DFT results

compound  space group  system  method  remark  result
ordered Hf₀.₅Zr₀.₅O₂  Pc  complex of Ga on the Hf site and an O vacancy (Ga_{Hf}–V_{O}), O site, 2 Hf + 1 Zr neighbours at a mean 2.11 Å, net moment 0 μB at charge +1 and 1 μB at charge 0, metastable form at charge +1  r²SCAN  one charge is never the lowest (negative U); the host also self-traps holes; such values missed their lab check  full width at half maximum of the emission band at 0 K for hole capture at charge 0 0.53 eV
wurtzite gallium nitride  -  complex of P on the N site and the H interstitial (P_{N}–Hᵢ), N↑ − N↓ equivalent to 1 μB at q = 0 and 0 μB at q = -1, higher-lying local minimum at q = 0  HISS  one charge is never the lowest (negative U); such values missed their lab check  free-to-bound emission linewidth at 0 K (electron capture in charge state 0) 0.59 eV; full width at half maximum of the emission band at 0 K for hole capture at charge -1 0.39 eV
α-alumina  -  Tc on the Al site (Tc_{Al}), total spin moment of 3 μB in the +1 charge state and 2 μB in the 0 charge state  r²SCAN  such values missed their lab check  free-to-bound emission linewidth at 0 K (electron capture in charge state +1) 0.72 eV; full width at half maximum of the emission band at 0 K for hole capture at charge 0 0.71 eV
4H-silicon carbide  -  complex of Ge on the Si site and a C vacancy (Ge_{Si}–V_{C}), hk configuration, Si(h) and C(k) sites, total magnetic moment 1 μ_B for q = +1 and 0 μ_B for q = 0  r²SCAN  such values missed their lab check  free-to-bound emission linewidth at 0 K (electron capture in charge state +1) 0.37 eV; full width at half maximum of the emission band at 0 K for hole capture at charge 0 0.40 eV
zinc-blende cadmium telluride  -  Cu on the Cd site (Cu_{Cd}), total spin moment of 1 μB in the 0 charge state and 0 μB in the -1 charge state  r²SCAN  such values missed their lab check  free-to-bound emission linewidth at 0 K (electron capture in charge state 0) 0.08 eV; full width at half maximum of the emission band at 0 K for hole capture at charge -1 0.08 eV
2H-aluminum nitride  -  vanadium on the Al site, total spin moment of 1 μB in the +1 charge state and 2 μB in the 0 charge state  r²SCAN  such values missed their lab check  free-to-bound emission linewidth at 0 K (electron capture in charge state +1) 0.62 eV; full width at half maximum of the emission band at 0 K for hole capture at charge 0 0.60 eV
diamond cubic Si  Fd-3m  Ga on Si's site next to Ga on Si's site, net spin 0 μB at charge 0 and 1 μB at charge -1  DD-r2SCAN  such values missed their lab check  free-to-bound emission linewidth at 0 K (electron capture in charge state 0) 0.19 eV; full width at half maximum of the emission band at 0 K for hole capture at charge -1 0.11 eV
monoclinic gallium oxide  -  complex of Zr on the Ga site and an O vacancy (Zr_{Ga}–V_{O}), 6 O around the Ga site (mean 2.00 Å) and 3 Ga around the O site (mean 1.87 Å), M = 1 μ_B for charge +2, 0 μ_B for charge +1, charge +2 in its metastable form  HISS  one charge is never the lowest (negative U); the pair isn't bound at some charges; the host also self-traps holes; such values missed their lab check  full width at half maximum of the emission band at 0 K for hole capture at charge +1 0.53 eV